Calculated properties

## rhombohedral PdY<sub>2</sub>Se [R-3m, #166], tellurium dopant on a selenium site, 1 of 7 replaced
DFT (r2SCAN) results
near-Fermi-level density of states (DOS, window half-width ≈ 0.4 eV): 0.601 states/eV per atom

## orthorhombic WTiSi [Pnma, #62], neutral silicon vacancy, 24-site supercell
hybrid DFT (HSE06) results
near-Fermi-level density of states (DOS, window half-width ≈ 0.4 eV): 0.394 states/eV per atom

## Pd2Au7CuSn6 [Pm], Ag substituting for Au (site 5 of 7), 14.3% Ag
vdW-DF3-opt2 results
remark: doubtful: the cells may differ in a second way, such as a distortion that only some of them made, so their differences needn't come from the stated change
near-Fermi-level density of states (DOS, window half-width ≈ 0.4 eV): 0.371 states/eV per atom

## monoclinic Sn<sub>3</sub>ZrTeS<sub>7</sub> [Pm, #6]
rev-vdW-DF2 results
near-Fermi-level density of states (DOS, window half-width ≈ 0.4 eV): 0.135 states/eV per atom
formation energy referenced to the P2/m phases of ZrSn<sub>3</sub>S<sub>8</sub> and ZrSn<sub>3</sub>Te<sub>8</sub>: 3.945 meV per atom